Calculated properties

Sn4HfS4Se6 (P3m1, trigonal), with the lattice vectors of Sn4GeS4Se6
functional: DFT (LDA)
electron effective mass: 0.40 m₀

B6NP5 (Pmm2), +1.5% biaxial strain in the (001) plane
functional: DFT-HSE06
onset energy of strong light absorption (abs. coeff. 10/μm): 4.412 eV
optical reflectivity at a wavelength of 589 nm: 23.38 %
real refractive index (589 nm): 2.872
extinction coefficient at 589 nm: 0.011
real refractive index (193 nm): 4.215
extinction coefficient at 193 nm: 1.471

C4H6N6O3 (C2/c, monoclinic)
functional: EV93
remark: doubtful
direction-averaged hole mass m_h (harmonic mean): 4.332 m₀

C3H7NO2Se (P212121, orthorhombic)
functional: MACE-MPA-0+D3(BJ) (machine-learned potential)
K_0: 25 GPa

C8H8Br4 (P21/c, monoclinic)
functional: HSEsol+SOC
computed minimum direct band gap: 4.507 eV
direction-averaged hole mass m_h (harmonic mean): 1.581 m₀

Hg2GeTe4 (I-42m, tetragonal)
functional: PET-OMAD-S (machine-learned potential)
ΔE_f: -0.06 eV/atom

TlMnF6 (R-3, rhombohedral)
functional: PBEsol+DMFT
highest long-lived on-site d-electron moment in the paramagnetic (PM) phase: 3.080 μ_B
largest instantaneous d-shell moment m_inst: 3.213 μ_B

PtVGeSi (P4mm, tetragonal)
functional: DFT-HSE06
remark: doubtful: it includes the strain energy of another functional's geometry
ΔE_f: -0.34 eV/atom

Mg6Si2NF (Fm-3m, cubic), (111) biaxial strain, ε = -0.8%
functional: DFT (LDA)
cell volume per atom: 14.8 Å^3/atom

C20H14N2O8 (P-1, triclinic)
functional: r²SCAN+D3(BJ)
frequency of the lowest Γ-point optical mode (negative values denote imaginary frequencies): 42.34 1/cm

La2FeAlO6 (C2/m, monoclinic)
functional: r²SCAN0
computed E_gap: 5.02 eV

Ge4RuP4 (P1, triclinic), uniaxial [100] strain of -2.25%
functional: MS2
electron effective mass: 0.26 m₀

Ce3Ni2B2N3 (I4/mmm)
functional: DFT-PBEsol
N(E) within ~0.2 eV of E_F: 1.065 states/eV per atom

CaNi4O8 (R-3m, rhombohedral)
functional: DFT (LDA)
remark: doubtful: it includes the strain energy of another functional's geometry
ΔE_f: -1.48 eV/atom

CoAu7 (Fm-3m, cubic)
functional: EAM (force field)
remark: not the ground state
polycrystalline longitudinal sound velocity: 3.474 km/s
transverse acoustic velocity v_T in polycrystalline form: 1.377 km/s
Debye temperature Θ_D from the average sound velocity: 183.4 K

SrRu2Ga5 (Immm, orthorhombic), sheared by +1.5% between the [010] and [100] axes
functional: DFT-HSE06
computed E_gap: 0.00 eV

LaCuCoP2 (I-4m2, tetragonal)
functional: PET-OMat-S (machine-learned potential)
G_VRH: 45.15 GPa
VRH Young's modulus: 115.6 GPa
C11: 217.3 GPa
C12: 57.34 GPa
C13: 76.97 GPa
C33: 72.60 GPa

K2MgCoH6 (P-3m1, trigonal)
functional: DFT-HSE06
cell volume per atom: 14.3 Å^3/atom

C10H8BrP3O2 (P21/m, monoclinic)
functional: DFT (LDA)
direction-averaged hole mass m_h (harmonic mean): 3.469 m₀

NbCo6Ni5 (Cmmm, orthorhombic)
functional: DFT-r2SCAN
net magnetic moment μ: 1.09 μB per atom

ordered Sn0.5Ge0.5Se (R-3m, rhombohedral), uniaxial [11-20] strain of +1%
functional: mBEEF
cell volume per atom: 24.7 Å^3/atom

γ′-Co4N, (001) biaxial strain, ε = +0.75%
functional: DFT-r2SCAN
cell volume per atom: 10.3 Å^3/atom

Rh3MnAs4 (Pm)
functional: DFT-r2SCAN
net magnetic moment μ: 0.39 μB per atom

BaNb5O8 (P4/m), -0.75% biaxial strain in the (001) plane
functional: DFT-r2SCAN
a-axis lattice constant: 6.573 angstrom
unit cell dimension c: 4.128 angstrom
crystallographic density D_x: 6.795 g/cc
average distance from each atom to its closest neighbor: 2.127 angstrom
shortest O–X distance (X in the first shell): 2.067 angstrom
longest O bond length in the first coordination shell: 2.142 angstrom